Computed values

Within DFT-r2SCAN, PdCuPb (Cmcm, No. 63) is found to have an incompressibility of 102 GPa.